According to DFT (PBEsol), tetragonal LiBeAs (space group #129) (+3% (100) biaxial strain) has a ΔE vs. the undeformed cell of 10.62 meV/atom and an average of the two in-plane principal stresses (tension taken as positive) of 3.843 GPa. According to DFT (LDA), rhombohedral Sb2Se2Te (space group #160) (+2.4% [1-100] uniaxial strain) has a ΔE vs. the undeformed cell of 3.112 meV/atom and a uniaxial stress (tension positive) of 1.575 GPa. At the DFT (r2SCAN) level, CuAu-ordered In0.5Ga0.5P (space group #115) (+1% strain along the [001] axis, no transverse cell relaxation) shows a ΔE vs. the undeformed cell of 0.765 meV/atom and a uniaxial stress (tension positive) of 1.166 GPa. According to DFT (PBEsol), tetragonal B2PAs (space group #115) (-0.75% (100) biaxial strain) has a ΔE vs. the undeformed cell of 1.772 meV/atom and an average of the two in-plane principal stresses (tension taken as positive) of -3.062 GPa. At the BEEF-vdW level, tetragonal ordered Mg0.5Zn0.5O (space group #123) (+1.5% [110] uniaxial strain) shows a ΔE vs. the undeformed cell of 0.971 meV/atom and a uniaxial stress (tension positive) of 2.225 GPa. According to r²SCAN+D3(BJ), tellurobismuthite (Bi2Te3) (-2.4% [1-100] uniaxial strain) has a ΔE vs. the undeformed cell of 3.236 meV/atom and a uniaxial stress (tension positive) of -1.210 GPa. According to Tersoff (force field), Ge3Si7 (space group Imm2) (-0.5% uniaxial strain along [010]) has a ΔE vs. the undeformed cell of 0.237 meV/atom and a uniaxial stress (tension positive) of -0.722 GPa. At the DFT (r2SCAN) level, monoclinic Na2LaBiS4 (space group #10) (+1.5% [100] uniaxial strain) shows a ΔE vs. the undeformed cell of 0.839 meV/atom and a uniaxial stress (tension positive) of 0.717 GPa. At the DFT (r2SCAN) level, Cs2SrF4 (space group I4/mmm) (+1% biaxial strain in the (001) plane) shows a ΔE vs. the undeformed cell of 1.067 meV/atom and an average of the two in-plane principal stresses (tension taken as positive) of 0.697 GPa. According to DFT (PBEsol), cubic AcSCl (space group #216) (+1% (111) biaxial strain) has a ΔE vs. the undeformed cell of 1.231 meV/atom and an average of the two in-plane principal stresses (tension taken as positive) of 0.739 GPa. At the AM05 level, Mg2ZnO3 (space group P4/nmm) (+1.5% uniaxial strain along [100]) shows a ΔE vs. the undeformed cell of 1.725 meV/atom and a uniaxial stress (tension positive) of 3.910 GPa. According to Hartree-Fock, monoclinic SnTaNbO6 (space group #8) (-1% (001) biaxial strain) (remark: doubtful: it relaxed to a cell whose proportions differ from the given one's by over 8%) has a ΔE vs. the undeformed cell of 1.992 meV/atom and an average of the two in-plane principal stresses (tension taken as positive) of -1.959 GPa. At the MEAM (force field) level, orthorhombic MoPt2 (space group #71) (-1.5% [100] uniaxial strain) shows a ΔE vs. the undeformed cell of 3.081 meV/atom and a uniaxial stress (tension positive) of -4.262 GPa. According to PET-OMat-S (machine-learned potential), tetragonal Hf2Ge (space group #140) (+4.5% strain along the [100] axis, no transverse cell relaxation) has a ΔE vs. the undeformed cell of 26.55 meV/atom and a uniaxial stress (tension positive) of 9.493 GPa. According to DFT (r2SCAN), rhombohedral InAlO3 (space group #160) (-3.6% (11-20) biaxial strain) has a ΔE vs. the undeformed cell of 29.09 meV/atom and an average of the two in-plane principal stresses (tension taken as positive) of -11.37 GPa. At the HISS level, monoclinic MgPbSn4Se6 (space group #10) (strained +1.2% in shear between [001] and [010]) shows a ΔE vs. the undeformed cell of 0.537 meV/atom and a tangential stress of 0.528 GPa.